DFT results

We ran HSE06 on the (10-10) surface of MgScGa [P63/mmc] (16.4 Å film) and found that its mean density of states in a window of roughly ±0.2 eV centred on E$_{F}$ is 0.537 states/eV per atom.
We ran BEEF-vdW on a thin film exposing the (110) face of intermetallic Y$_{2}$NiZn (roughly 10 Å in thickness, outermost Y sites occupied by Sc) and found that its mean density of states in a window of roughly ±0.2 eV centred on E$_{F}$ is 0.847 states/eV per atom.
When the (001) face of intermetallic CaNi$_{4}$Sn$_{6}$ [I$\bar{4}$2m, no. 121] (t$_{film}$ = 4.7 Å) is calculated with HSE06, the mean density of states in a window of roughly ±0.2 eV centred on E$_{F}$ is 0.399 states/eV per atom.
When the (10$\bar{1}$0) face of intermetallic Mg$_{3}$Ir$_{2}$CuIn$_{3}$ [P$\bar{6}$2m, no. 189] (t$_{film}$ = 6.6 Å) is calculated with r2SCAN, the mean density of states in a window of roughly ±0.2 eV centred on E$_{F}$ is 0.414 states/eV per atom.
When a thin film exposing the (100) face of intermetallic CaNi$_{2}$Ga$_{2}$ (roughly 8 Å in thickness, outermost Ca sites occupied by Li) is calculated with PBEsol, the mean density of states in a window of roughly ±0.2 eV centred on E$_{F}$ is 0.544 states/eV per atom.
When a thin film exposing the (110) face of intermetallic Y$_{4}$PtIn$_{3}$ (slab thickness of about 10 Å, surface indexed in the ordered cell) is calculated with vdW-DF2, the mean density of states in a window of roughly ±0.2 eV centred on E$_{F}$ is 0.793 states/eV per atom.
When a (100) film of SrMgAg (about 8 Å thick (on the ordered crystal's own axes)) is calculated with MGGAC (remark: doubtful), the mean density of states in a window of roughly ±0.2 eV centred on E$_{F}$ is 0.627 states/eV per atom.
We ran r2SCAN+D3(BJ) on the (100) face of intermetallic V$_{3}$Cu [Cmmm, no. 65] (t$_{film}$ = 9.2 Å) and found that its mean density of states in a window of roughly ±0.2 eV centred on E$_{F}$ is 0.990 states/eV per atom.
We ran BLYP on PdS (palladium sulfide) [P6$_{3}$/mmc, no. 194] and found that its mean density of states in a window of roughly ±0.2 eV centred on E$_{F}$ is 0.512 states/eV per atom and its ⟨v$_{F}$⟩ is 3.489 10⁵ m/s.
We ran HSE12s+SOC on CaPdPtGe$_{2}$ (calcium palladium platinum germanide) [I$\bar{4}$m2, no. 119] and found that its mean density of states in a window of roughly ±0.2 eV centred on E$_{F}$ is 0.413 states/eV per atom.
We ran PBEsol+SOC on the (001) surface of Co4Ni [C2/m] (10.5 Å film) and found that its mean density of states in a window of roughly ±0.2 eV centred on E$_{F}$ is 1.281 states/eV per atom, its largest atomic spin magnetic moment is 1.834 Bohr magnetons and its largest magnitude of the atomic orbital moment μ$_{L}$ is 0.124 Bohr magnetons.
We ran HSE12s on the (100) face of SrIrCoB$_{2}$ (strontium iridium cobalt boride) [I$\bar{4}$m2, no. 119] (t$_{film}$ = 7.5 Å) (remark: doubtful) and found that its mean density of states in a window of roughly ±0.2 eV centred on E$_{F}$ is 0.325 states/eV per atom.
When intermetallic Ru$_{3}$Pt$_{5}$ [P4/mmm, no. 123] is calculated with HSE06, the mean density of states in a window of roughly ±0.2 eV centred on E$_{F}$ is 0.972 states/eV per atom.
We ran PBEsol on the (110) surface of AgIn4 [I4/m] (4.9 Å film) (remark: doubtful: the k-mesh, or the interpolation on it, may be too coarse) and found that its mean density of states in a window of roughly ±0.2 eV centred on E$_{F}$ is 0.309 states/eV per atom.
When the (010) face of TiCo$_{2}$NiSi$_{2}$ (titanium cobalt nickel silicide) [P2$_{1}$/m, no. 11] (t$_{film}$ = 7.3 Å) is calculated with LDA, the mean density of states in a window of roughly ±0.2 eV centred on E$_{F}$ is 0.735 states/eV per atom.
When a thin film exposing the (110) face of intermetallic BaSr$_{2}$Zn (slab thickness of about 8 Å, surface indexed in the ordered cell) is calculated with PBEsol, the mean density of states in a window of roughly ±0.2 eV centred on E$_{F}$ is 1.208 states/eV per atom.
When the (11$\bar{2}$0) face of intermetallic Fe$_{5}$Co [P$\bar{3}$m1, no. 164] (t$_{film}$ = 4.0 Å) is calculated with r2SCAN, the mean density of states in a window of roughly ±0.2 eV centred on E$_{F}$ is 0.856 states/eV per atom, the spin polarization around the Fermi energy is -65.93 % and the largest atomic spin magnetic moment is 2.980 Bohr magnetons.
We ran r2SCAN on the (110) face of SnSeTe [C2/m, no. 12] (t$_{film}$ = 15.1 Å) and found that its mean density of states in a window of roughly ±0.2 eV centred on E$_{F}$ is 0.319 states/eV per atom.
We ran HSEsol on intermetallic Pd$_{3}$Au$_{4}$ [Immm, no. 71] and found that its mean density of states in a window of roughly ±0.2 eV centred on E$_{F}$ is 0.244 states/eV per atom.
When the (100) surface of BaZn2Si2 [I4/mmm] (6.7 Å film) is calculated with r2SCAN+SOC, the mean density of states in a window of roughly ±0.2 eV centred on E$_{F}$ is 0.311 states/eV per atom.
When the (100) surface of MnNiCu2 [I4/mmm] (5.3 Å film) is calculated with HSE06, the mean density of states in a window of roughly ±0.2 eV centred on E$_{F}$ is 0.287 states/eV per atom, the spin polarization around the Fermi energy is -24.06 % and the largest atomic spin magnetic moment is 4.323 Bohr magnetons.
When the (110) face of intermetallic Ta$_{2}$VW$_{3}$ [P4/mmm, no. 123] (t$_{film}$ = 4.5 Å) is calculated with HSE12s, the mean density of states in a window of roughly ±0.2 eV centred on E$_{F}$ is 1.018 states/eV per atom.
When ZrNbN (zirconium niobium nitride) [P4/nmm, no. 129] is calculated with HSE06, the mean density of states in a window of roughly ±0.2 eV centred on E$_{F}$ is 0.368 states/eV per atom.
We ran r2SCAN+rVV10 on the (010) face of intermetallic Sc$_{6}$NiGa$_{5}$ [Cmmm, no. 65] (t$_{film}$ = 13.9 Å) and found that its mean density of states in a window of roughly ±0.2 eV centred on E$_{F}$ is 0.555 states/eV per atom.